Sr-site-substituted SrTiO3 in the perovskite structure (3 Ba per 4 f.u.), lowest arrangement found, (001) film at +3% biaxial strain, space group Pmm2, pseudocubic axes a ≤ b by GGA-PBEsol (remark: the same calculation in PBEsol on the r2SCAN+rVV10 structure missed its lab check; for one orientation of the dopants) -> ion-clamped dielectric constant in the a direction 5.40, optical dielectric constant along the b axis 5.40, high-frequency relative permittivity parallel to the c axis 6.01
gaseous bis(acetylacetonato)zinc (Zn(acac)2), C atom (bonded to 3 H and C; one of 4 alike), in the isolated-molecule limit by RPBE ΔSCF on r2SCAN+rVV10 geometries (remark: its lab check passed, but lacked some of these elements) -> vacuum-referenced C 1s core-level binding energy calibrated against one experimental peak 290.53 eV, C 1s BE shift from C with 4 bonded H neighbors in CH4 vapor -0.31 eV
Si(100)-(2×1), with one Cl on each dimer atom, one impact of a neutral 15 eV Ar atom, incident along the normal, aimed at a point 0.1 Å from the middle of the widest gap between the top atoms, on a line that passes 1.90 Å from Si 1.2 Å below the top and 0.15 Å from Si 2.5 Å below the top, slab at 0 K, depths below the host's highest atom, negative above it by r2SCAN molecular dynamics (remark: the total energy wasn't well conserved; one trajectory, not a mean) -> total kinetic energy of the slab atoms after 1.3 fs 0.00 eV, total kinetic energy of the slab atoms after 8.9 fs 0.00 eV, total kinetic energy of the slab atoms after 16.6 fs 0.00 eV, total kinetic energy of the slab atoms after 24.4 fs 0.03 eV, total kinetic energy of the slab atoms after 32.3 fs 0.15 eV, total kinetic energy of the slab atoms after 40.4 fs 0.36 eV
HfO2 (Pca2₁) doped with Ti at 6.25% of the cation sublattice, zero external stress, single Hf30Ti2O64 SQS cell, concerted ferroelectric switching via tetragonal geometry by LDA (remark: not checked against measurements) -> polarization switching barrier 76.5 meV per formula unit, energy of the switched state referenced to the as-built state, dopants staying on the same sites 1.9 meV per formula unit, ferroelectric polarization P_s along c, half of the total reversal 2P_s 57.6 μC cm⁻²
gaseous VMe3, name: trimethylvanadium by ωB97M-V//ωB97X-D3(BJ) -> spin multiplicity of the lowest electronic state 3
clean TiN(100), reaction [C5H7O2]* + Mo(C6H6)2 → [C5H7O2]Mo(C6H6)* + C6H6 at a full inhibitor layer of acetylacetone (enol) (bound by Hacac → C5H7O2* + ½ H2; 3.4 per nm²), 1.78 nm² supercell, gas pressure 10 Pa by transition-state theory on rev-vdW-DF2//r2SCAN+rVV10 (remark: not checked against measurements; a higher saddle may lie on the way; a spectator ligand has slipped on or left its metal; a structure isn't fully relaxed; an unconfirmed saddle; with estimated vibrations) -> log10 of the reaction probability at 250 °C -38.7
Si-H-terminated α-cristobalite SiO2(101) (4.9 groups/nm²), butanethiol adsorbed, A = 1.63 nm² per cell by rev-vdW-DF2//r2SCAN+rVV10 (remark: not checked against measurements) -> molecular adsorption energy (negative if bound) -0.37 eV
TiAl (P4/mmm), freestanding 3.05-nm-thick (001)-oriented thin film, orientation relative to the four-atom cell axes, 15 atomic planes with aluminum as the outermost plane on each side by RPBE on rescaled r2SCAN geometries (remark: this method missed its lab check on elements' work functions) -> electron work function 4.01 eV
H2O on Br/Mo(110) at an Br precoverage of 6.2 atoms/nm², in-plane cell area 1.12 nm² by rev-vdW-DF2 (remark: this method missed its lab check on clean surfaces) -> E_ads (negative if bound) -0.67 eV, change in adsorption energy relative to the clean surface (positive = weaker binding) 0.01 eV
gaseous RhOF2⁻, triplet, anion of: difluorooxorhodium by ωB97X-D3(BJ) -> r(Rh-O) 1.703 Å, minimum center–ligand bond length r(Rh–F) 1.949 Å, longest Rh(center)–F(ligand) distance 1.974 Å, θ(F–Rh–F) 97 degrees, smallest angle subtended at rhodium by its fluorine and oxygen neighbours 109 degrees, widest F–Rh–O angle 154 degrees
clean (001) surface of C54-type TiSi2, full inhibitor layer of 3-hexyne (bound by hexyne → C6H9* + H*), grafting density 2.6 molecules/nm², 1.57 nm² simulation cell by r2SCAN+rVV10 (remark: this method missed its lab check on layers' densities and losses; the slab has a lower form) -> mean ΔE_rxn per molecule -2.38 eV, re-adsorption reaction energy of the least strongly bound molecule -2.47 eV
HfO2 (Pca2₁), (111) film, +2% biaxial strain, homogeneous switching via the tetragonal phase by HSE06 on r2SCAN+rVV10 geometries (remark: not checked against measurements; the tetragonal structure is no minimum here, so the path may pass by others) -> polarization switching barrier 68.3 meV per formula unit
(100)-oriented δ-ZnCl2 surface, top Zn atom (originally bonded to 4 Cl) carrying 1 C2H5 (the surface has 1 Cl fewer), surface area of 1.82 nm² per cell by r2SCAN+rVV10 -> atoms-in-molecules (AIM) Bader charge of Zn 1.07 e, summed ligand Bader charge -0.35 e, distance the Zn atom is displaced outwards 0.16 Å, shortest bond distance from the Zn atom to the surface 2.34 Å, number of bonds still linking the Zn atom to the surface 3
dissociative ionization of gaseous SnF2Br2 into SnF2Br + Br⁺ + 2 e⁻ by electron impact by B2GP-PLYP-D3(BJ)//ωB97X-D3(BJ) (remark: not checked against measurements) -> thermochemical onset at 0 K 14.67 eV
[Co(C2O4)2(H2O)2]2− in water, octahedral, quartet, ligand bound by 4 carboxyl O; ligand, in any protonation state: oxalate by B3LYP-D4/C-PCM with no outer waters -> shortest distance from Co to a coordinated carboxyl O atom 2.076 Å, d_max(Co–O_carboxyl) 2.101 Å, length of the shortest Co–OH₂ bond 2.166 Å, maximum Co–O(water) bond length 2.175 Å
amorphous In-Ga-Zn oxide (In:Ga:Zn = 5:1:3), Zn atom (bonded to 3 O at 1.84 to 1.95 Å), defect-free, quenched sample 1 by r²SCAN (remark: such values missed their lab check; a learned potential made the glass) -> ⁶⁷Zn NQCC (C_Q) 54.2 MHz, quadrupole asymmetry parameter η 0.35
isolated neutral Tc–Pd atom pair, lowest state found, referenced to the free atoms by scalar-relativistic LDA (remark: not checked against measurements) -> interaction energy ΔE_int at 0.3 Å 11530.6 eV, interaction energy ΔE_int at 0.35 Å 7925.7 eV, interaction energy ΔE_int at 0.4 Å 5451.8 eV, interaction energy ΔE_int at 0.45 Å 3861.0 eV, interaction energy ΔE_int at 0.5 Å 2829.3 eV, interaction energy ΔE_int at 0.6 Å 1614.5 eV
O₂Ge-back-bonded Ge dangling bond near the GeO2/Ge(001) interface of model 2, 1.1 Å into the amorphous GeO2 from interface 1, total charge 0, reaction: Ge• + H2 → Ge-H + H by LC-ωPBE + transition-state theory with a kT/h prefactor (remark: one path at one site in one model; not checked against measurements) -> decadic logarithm of the forward rate constant in 1/s, corrected for zero-point energy, at 125 °C 0.7, decadic logarithm of the forward rate constant in 1/s, corrected for zero-point energy, at 400 °C 5.9
gas-phase dissociation GaMe2(NEtMe)⁻ → GaMe2 + NEtMe⁻ by ωB97M-V//ωB97X-D3(BJ) (remark: not checked against measurements; the ion is at best metastable) -> dissociation energy (T = 0 K) 2.58 eV
ZrO2 (polar orthorhombic, Pca2_1) co-doped with La on 6.25% and Ge on 3.12% of cation sites, with charge-compensating vacancies on 1.56% of the O sublattice, no applied stress, one SQS realization with cell contents Zr29La2GeO63 by LDA (remark: not checked against measurements) -> average ion-clamped dielectric constant ε_∞ 5.41
an O vacancy holding two H in amorphous Ga2O3, mean over sites by HSE06 (relaxed in HSE06) + transition-state theory with r2SCAN prefactors (remark: a learned potential made the glass; not checked against measurements) -> log10(k/s⁻¹) of the lowest-barrier metal-to-metal H hop at 100 °C, q = 0 1.2, log10(k/s⁻¹) of the lowest-barrier metal-to-metal H hop at 250 °C, q = 0 4.6, log10(k/s⁻¹) of the lowest-barrier metal-to-metal H hop at 400 °C, q = 0 6.4
Cu, copper-vacancy-assisted migration of copper-site zirconium, path: the lowest for long-range travel by GGA-PBEsol (remark: this method missed its lab check) -> pressure derivative of the migration barrier, dE_m/dP 2.4 Å3, dE_m/dε for in-plane biaxial strain, (111) plane (ε > 0 in tension, min. over orientations) -46 meV/%, dE_m/dε for in-plane biaxial strain, (111) plane (ε > 0 in tension, max. over orientations) -19 meV/%, lowest (signed) strain coefficient of the migration energy among orientations, under uniaxial tension along [100] -67 meV/%, highest change in migration barrier per unit tensile strain over all orientations, uniaxial stress along [100] 51 meV/%
a-InGaZnO4 (low density, 5.53 g/cc), Zn atom (bonded to 4 O at 1.89 to 2.06 Å), quenched, defect-free, sample ID 3 by r2SCAN with semicore states (remark: such values missed their lab check; a learned potential made the glass) -> ⁶⁷Zn NQCC (C_Q) -26.7 MHz
WAl5 (P6322), (10-12) surface, outer planes as cut: Al2/AlW/Al2/Al2 at depths of 0.0/0.5/1.0/1.5 Å by optB88-vdW//rev-vdW-DF2 (remark: not checked against measurements) -> γ_surf (at mid-range chemical potentials) 1.90 J/m²
gas-phase dissociation GeCl(NMe2) → GeCl + NMe2 by CCSD(T)//ωB97X-D3(BJ) (remark: not checked against measurements) -> D_0 3.42 eV
an O vacancy near the interface of Al2O3 on cation-terminated In0.5Ga0.5As(001), 0.8 Å into the amorphous Al2O3 from interface 2, the lower cation-terminated (001) face of In0.5Ga0.5As against Al2O3, at a site bonded to 1 Al + 1 Ga + 1 In by HSE (remark: one site in one model; one charge is only metastable; includes a wider rearrangement of the stack; this method missed its lab check) -> -1/-2 CTL relative to the In0.5Ga0.5As VBM 0.98 eV, conduction band minimum of In0.5Ga0.5As minus the (-1/-2) charge transition level -0.46 eV, defect level (-1/-2) above E_V of a-Al2O3 2.95 eV, trap level (-1/-2) below E_C of a-Al2O3 2.49 eV
CuAl2 (I4/mcm), H_i, H at its preferred site, with 2 Al in its coordination shell by r²SCAN -> Bader charge on H -0.90 e, QTAIM atomic basin volume of H 7.6 Å3
isolated Mg atom dissolved interstitially in an amorphous Si-rich SiN:H dielectric (H atomic fraction 13%), charge q = 0, average of all cells by r2SCAN+rVV10 on r2SCAN geometries (remark: not checked against measurements; the glass is a bond-switching model; a lower path may be missing) -> energy barrier to migrate 10 Å from the most stable site 2.90 eV
Ta-doped 2H-WSe2 (P63/mmc) with 2% of W sites substituted (3.2×10²⁰ cm⁻³), bulk layered structure, periodically repeated neutral impurities, r2SCAN+rVV10 lattice of the pure host, spin-orbit coupling not included by r2SCAN on r2SCAN+rVV10 geometries (remark: the same calculation in HSE06 missed its lab check) -> calculated bandgap shift upon doping, measured between the host-like band edges -0.024 eV
reactant complex of the gas-phase reaction Al(CH3CH(CH3)O)(CH3)2 + cyclo[NHSiH2NHSiH2] → Al(cyclo[NSiH2NHSiH2])(CH3CH(CH3)O)(CH3) + CH4, singlet; second reactant: a molecular model of a silazane ring of two Si; surface modeled: silicon nitride by ωB97X-D3(BJ) -> distance between the H and C atoms that become bonded in the reaction 3.33 Å, H-C MBO (bond formed on reaction) 0.00
amorphous In-Ga-Zn oxide (In:Ga:Zn = 3:1:1), O atom (neighbours In at 2.09 Å (which has 5 O), In at 2.12 Å (5 O), In at 2.12 Å (5 O); 2.35 Å from the defect) at an O vacancy (charge 0; the missing O was bonded to 3 In and 1 Ga; nearest metals In at 1.7 Å, Ga at 1.7 Å, In at 2.6 Å, In at 2.8 Å and In at 3.5 Å) by r2SCAN ΔSCF (remark: not checked against measurements; a learned potential made the glass) -> O 1s BE shift vs. mean O BE of the defect-free film -0.21 eV
P substitutional at the Se site of freestanding single-layer 1T-ZrSe2 by HSE (remark: depends on the cell's size; such values missed their lab check) -> (+2/+1) CTL above the VBM -0.24 eV, (+2/+1) CTL below the CBM 1.44 eV, (+2/+1) charge transition level relative to the vacuum level -6.41 eV